r2SCAN on HSE06 geometries run on wurtzite GaN in No. 186, interstitial Ga neighboring a Cd substitutional on Ga, charge +1, spin 1/2, about Cs symmetry, nucleus: N with 4 Ga at 1.94 to 1.95 Å, 5.01 Å from the atom with the most spin, mean of 2 alike (remark: this charge is never the stable one; in a test radical the isotropic part was over 25% off the all-electron value) finished: isotropic hyperfine parameter A_iso of ¹⁴N = 5.03 MHz, nitrogen-14 anisotropic hyperfine parameter (A∥ − a)/2 = 0.45 MHz
optB88-vdW//rev-vdW-DF2 run on *MoOCl4 → *MoOCl3 + *Cl on Mo(321) predosed with hydrogen to 10.8 atoms nm⁻², 1.11 nm² cell (remark: the same calculation in rev-vdW-DF2 missed its lab check on clean surfaces' barriers; any barrier to entering the layer is left out) finished: ETS − E(gas-phase reactant) = -4.97 eV
ωB97X-D3(BJ) run on gas-phase ligand exchange between MoF5 and AlH(CH3)2 to form MoHF4 and Al(CH3)2F finished: interatomic distance R(Mo-H) of the newly created bond in the first product = 1.65 Å, MBO of the newly formed Mo–H bond in product 1 = 0.97, Mo Hirshfeld charge (first product) = 0.96 e, Al-F bond length in the second product (bond formed by the reaction) = 1.67 Å, Mayer's bond order for the new aluminum-fluorine bond in the second-listed product = 1.06, Al Hirshfeld charge (product 2) = 0.65 e
HSE run on cubic CdTe, Os substitutional on Cd, net spin 2 μB at charge 0 and 3 μB at charge -1 (remark: the spin is unsure; a lower electronic state was found; such values missed their lab check) finished: luminescence band width at 0 K for capture of a hole by the defect with charge -1 = 0.11 eV
GGA-PBEsol run on hydroxylated α-Al2O3(0001), with 15.3 bridging OH per nm², band of the O-H stretch of OH bonded to two Al (3 modes per cell) at the reacting site after the step O-H* + (O)2MoF4* → (O)3MoF3* + HF (earlier: MoF6 binds at O-H and loses F as HF, then the grafted group loses F as HF to another O-H), 1.4 nm² cell (remark: not checked against measurements; the product may have lower forms; rough, from few k-points) finished: IR intensity per cell summed over both in-plane directions = 45 km/mol
HSE06 (relaxed in HSE06) run on interstitial Cl in amorphous InGaZnO4 (cooled at 270 K/ps), mean over sites (remark: a learned potential made the glass; not checked against measurements; a lower hop is often missed; one hop doesn't show how mobile it is) finished: smallest single-hop migration energy barrier for Cl at charge -1 = 0.97 eV
r²SCAN run on amorphous gallium zinc oxide with an atomic Ga:Zn ratio of 1:1, O atom (bonded to 2 Ga and 1 Zn; 3.23 Å from the defect) (the lower in coupling of 2 such) at an O vacancy with one H 2.4 Å away (charge -1; as H on metal; the missing O was bonded to 1 Ga and 2 Zn; the metals nearest to the vacant site are Ga at 1.4 Å, Zn at 1.6 Å, Zn at 1.7 Å, Ga at 3.3 Å and Ga at 3.4 Å) (remark: such values missed their lab check; a learned potential made the glass; metals trap two of the electrons) finished: ¹⁷O QCC (C_Q) = 4.88 MHz, quadrupolar asymmetry = 0.37
rev-vdW-DF2 run on subsurface F (interstitial) at stepped Ir(211), 1.4 F atoms/nm², most stable site 2.15 to 4.3 Å deep (remark: this method missed its lab check on pure metals; metastable, as a structure with a displaced host atom lies over 1 eV lower) finished: energy change on inserting one F atom into the solid from gaseous HF with evolution of ½ H2 gas (negative if energy is released) = 6.60 eV, energy relative to adsorbed F = 7.03 eV
rev-vdW-DF2 run on SiH2I on Si-terminated NbSi2(10-12) with 5.2 I atoms per nm² preadsorbed, 1.53 nm² cell (remark: this method missed its lab check on clean surfaces; the surface itself rearranges; an adsorbed state may be short-lived) finished: formation energy taking SiH4(g), HI(g) and H2(g) as reference states = -1.40 eV
LAK on r2SCAN geometries run on tin-doped InSb (F-43m) with a dopant concentration of 4.5×10²⁰ atoms/cm³ (3.12% of the antimony replaced), periodic array of neutral dopants, at the undoped r2SCAN+rVV10 lattice, no spin-orbit coupling (remark: the same calculation in HSE06 missed its lab check) finished: shift of the absorption onset to higher energy on adding as many holes to the rigid bands of the undoped host = 0.399 eV, m_opt (pristine host, rigid-band model, equal hole density) = 0.380 m_e, rigid-band unscreened plasma energy of the pristine host at equal hole density = 1.28 eV
r2SCAN+rVV10 run on 7-cation-layer free-standing (0001) slab of hexagonal wurtzite ZnO (P63mc), 2×2 cell, with 2 × (OH⁻ added on the positive face and H⁺ added on the negative face), doped with 1 In for Zn and 1 N for O per 36 Å² cell, dopants in the outermost cation layer at the polarization's positive face (remark: not checked against measurements) finished: solution energy (taking up bixbyite In2O3 and NH3 and giving off wurtzite ZnO and H2O) = 1.302 eV per In
r2SCAN with a full core hole run on amorphous gallium zinc oxide with an atomic Ga:Zn ratio of 1:5, O atom (neighbours Ga at 1.89 Å (which has 4 O), Zn at 1.97 Å (3 O), Zn at 2.06 Å (4 O), Zn at 2.28 Å (5 O); 2.22 Å from the defect) at an O vacancy (charge +2; the missing O was bonded to 4 Zn; nearest metals Zn at 2.1 Å, Zn at 2.4 Å, Zn at 2.6 Å, Zn at 3.0 Å and Ga at 3.2 Å) (remark: such values missed their lab check; a learned potential made the glass; includes a lasting rearrangement of the glass) finished: change in oxygen K-edge X-ray absorption onset energy from that of the same atom without the defect = -0.16 eV, O K-edge NEXAFS centroid shift referenced to the same atom without the defect = -0.26 eV
PBE0-D3(BJ)//ωB97X-D3(BJ) run on gas-phase ligand exchange between WBr5 and SiH2Cl2 to form WBr4Cl and SiH2BrCl (remark: not checked against measurements; strong spin-orbit coupling is left out) finished: ΔH of reaction at 298 K = 5.3 kJ/mol
r2SCAN ΔSCF on r2SCAN+rVV10 geometries run on clean Co(0001), surface Co atom (bonded to 9 Co, and to C and O of the adsorbate; level with the adsorbate-free surface's top heavy atom; one of 3 alike) beside the adsorbed product of the step CCTBA → CO* + C11H10Co2O5* (CCTBA dissociates at its Co-C bond), coverage 1.19 per nm² (remark: its lab check passed, but had no case like this; the product may have lower forms; about the mean of a spin-split line) finished: ΔBE(Co 2p3/2) vs. the substrate peak = -0.11 eV, Co 2p3/2 XPS shift due to initial-state effects, measured from the substrate's own peak = -0.10 eV, final-state component of the Co 2p3/2 CLS (referenced to the substrate line) = -0.01 eV
optB88-vdW on rev-vdW-DF2 geometries run on clean Rh(111), ordered monolayer of the carboxylic acid C9H18O2 (R-COOH → RCOO* + ½ H2, R = octyl), 4.02 molecules per nm², 1 per cell (remark: not checked against measurements) finished: average reaction energy per adsorbate (uncoated surface and gas as reference, negative = favourable) = -1.81 eV
RPBE on rescaled rev-vdW-DF2 geometries run on Ru(10-10) with one Ru atom 3.0 Å below the surface replaced by H, H sits at the side of the vacancy, whose formation is included (remark: the same calculation in rev-vdW-DF2 missed its lab check on pure metals) finished: ΔE_sub for H replacing Ru, gas-phase ½ H2 and solid Ru references = 2.45 eV, segregation energy ΔE_seg referenced to a like site 4.6 Å beneath the surface (negative values favour this site) = -0.01 eV
r2SCAN+rVV10 run on shorted capacitor of monoclinic (P21/c) ZrO2 (001) between RuAl(110) electrodes, 8 cation planes thick, clamped to the polar phase's lattice, twofold axis a along the polar phase's long axis, CsCl-type RuAl strained to fit the film, abrupt single-domain model (remark: not checked against measurements) finished: zero-field Pz of the mid-film structure (cubic fluorite reference) = 0.2 μC/cm2, electric displacement D at the film center = 0.0 μC/cm2, through-thickness strain in the middle of the film relative to bulk strained to the same in-plane lattice = 0.4 %
transition-state theory on rev-vdW-DF2//r2SCAN+rVV10 run on a-SiO2, surface OH number density = 4.1 per nm², etch step (*O)3SiF + HF(g) + NH3(g) → (*O)2SiF2 + *OH + NH3(g) (HF breaking the Si-O back bond, with NH3 as the proton's relay), at a site where one Si atom starts bonded to F at 1.59, O at 1.60, O at 1.63, O at 1.63 Å, 1.45 nm² cell (remark: r2SCAN+rVV10 missed its lab check on barriers; one patch of a glass that a learned potential made; one site of one small amorphous model; the products lie above the transition state; the reference surface relaxed to a lower form; the surface is metastable, as it has a lower form) finished: log10 of the rate constant (s⁻¹) from the adsorbed state at 25 °C = 3.4, log10 of the rate constant (s⁻¹) from the adsorbed state at 250 °C = 7.6, log10 of the rate constant (s⁻¹) from the adsorbed state at 600 °C = 9.9
RPBE run on diffusion of the interstitial O along the coincidence interface of IrAl(110) with O-terminated α-quartz SiO2(0001), matched at 10:6 surface cells, rotated by 0°, SiO2 strained by 1.4% and -0.6% (remark: the same calculation in r2SCAN missed its lab check; an idealized interface; metastable, as the host can rebuild around the defect) finished: ΔEm ([001]) = 1.62 eV, ΔEm ([1-10]) = 1.53 eV, lowest-direction migration energy relative to bulk = 1.28 eV, migration barrier in the easiest direction minus the bulk's, plus the segregation energy = -2.06 eV
HSE06 at r2SCAN's lattice run on 4H-SiC, O substitutional on C neighboring a B substitutional on Si, 4H polytype, charge 0, Cs symmetry, local vibrational mode: the only one, mostly of atoms other than the defect's B and O, in a phonon gap (remark: its lab check passed, but had no case like this) finished: harmonic wavenumber = 719 cm^-1
r2SCAN+rVV10 run on lone Bi ad-atom on Ti(0001) (remark: this method missed its lab check on barriers) finished: Ed (hopping, easiest direction) = 0.049 eV
DD-r2SCAN run on rutile SnO2 in P42/mnm, Cr on Sn's site, net spin 2 μB at charge +2 and 1 μB at charge +1 (remark: the spin is unsure; such values missed their lab check) finished: FWHM at 0 K of the luminescence from electron capture by a centre of charge +2 = 0.51 eV
TASK on r2SCAN geometries run on silicon-doped InSb (F-43m) with a dopant concentration of 4.5×10²⁰ atoms/cm³ (3.12% of the antimony replaced), periodic array of neutral dopants, at the undoped r2SCAN+rVV10 lattice, no spin-orbit coupling (remark: not checked against measurements) finished: carrier group velocity at the Fermi surface divided by that of the pristine host band, corrected for the array's zone folding = 0.99, unfolded spectral weight at the Fermi level = 99 %, proportion of the band's wavefunction weight on Si sites at E = EF = 1.6 %, wavefunction weight of the undoped band on the replaced atom at kF = 2.5 %
r²SCAN run on Ge in No. 227, interstitial O at the full screw dislocation core, Burgers vector 1/2⟨110⟩, line along ⟨110⟩, core structure: glide set, reconstructed with a double period, one defect per 16.1 Å of line finished: shortest interatomic distance to O at the core in charge state 0 = 1.82 Å, Löwdin atomic charge of O at the dislocation core (defect charge state 0) = -0.73 e, separation between the most favourable binding site and the centre of the dislocation core in charge state 0 = 0.3 Å, percentage excess in Voronoi volume, in the pristine core, at its preferred site in charge state 0 = 3.5 %